Calculated properties

Crystal	Case	Method	Remark	Result
AlN	Bi substituting for Al, defect charge +2, conc. 1E20 cm-3, w/o free-carrier scattering, directional avg.	HSE06 (partly with r2SCAN force constants) + T-matrix and Boltzmann transport	the same calculation in r2SCAN missed its lab check on dopants that give free carriers; the defect's scattering is probably a little low; from a small supercell, whose images affect the defect strongly	κ_L at 200 K 129 W/m·K; κ_L at 400 K 88.1 W/m·K; κ_L at 600 K 66.4 W/m·K
amorphous SiO₂ with 4.1 OH/nm²	reaction triazole → C2H2N3* + H* (by N-H scission, opening one of the surface's Si-O bonds; triazole = 1,2,4-triazole), 1.45 nm² surface unit cell, gas-phase pressure of 10 Pa	transition-state theory on ωB97M-V//r2SCAN+rVV10	r2SCAN+rVV10 missed its lab check on sticking probabilities; one patch of a glass that a learned potential made; the product can fall back, so it assumes a further step that takes 1 s; the slab has a lower form; with estimated vibrations	log10(r_net / s⁻¹) per site at 150 °C, competing reactions neglected -15.8; log10(r_net / s⁻¹) per site at 250 °C, competing reactions neglected -14.8; log10(r_net / s⁻¹) per site at 350 °C, competing reactions neglected -14.8; log10(r_net / s⁻¹) per site at 450 °C, competing reactions neglected -14.8